Calculated properties

Task: estimate the HSE06 on r2SCAN geometries result for an O atom (bonded to 1 In and 2 Ga; 3.08 Å from the defect) at interstitial H (charge -1; as H on metal; nearest metals Zn at 1.7 Å, In at 1.9 Å, Zn at 3.0 Å, Ga at 3.3 Å and Ga at 3.5 Å) in low-density a-InGaZnO4 model with ρ = 5.53 g·cm⁻³ (remark: such values missed their lab check; a learned potential made the glass; usually not the lowest form at this charge).
Answer: ¹⁷O C_Q -4.84 MHz